{"compound": "near-interfacial O vacancy in the am-Al₂O₃/ZnO(112̄0) heterostructure", "system": "4.2 Å into the amorphous Al2O3 from interface 1, at a site bonded to 3 Al", "method": "DFT-HSE06", "remark": "one site in one model; one charge is only metastable; a lower structure may be missing; this method missed its lab check", "+2/+1 trap level above the ZnO valence band edge [eV]": 5.18, "CTL (+2/+1) depth below the ZnO CBM [eV]": -2.66, "+2/+1 CTL referenced to the VBM of amorphous Al₂O₃ [eV]": 5.18, "separation between the amorphous Al₂O₃ conduction-band edge and the +2/+1 trap level, EC − Et [eV]": 0.25, "+2/0 trap level above the ZnO valence band edge [eV]": 4.35, "CTL (+2/0) depth below the ZnO CBM [eV]": -1.83}